DFT results

Task: estimate the the learned potential PET-MAD (on structures that it relaxed and DFT didn't) result for Ca4Sb2BrCl (I-4m2) (ion: Ca, by: vacancy).
Answer: Ca vacancy migration barrier from a machine-learned potential 0.78 eV and E_m(V_Ca) for 3D percolation (MLIP) 1.37 eV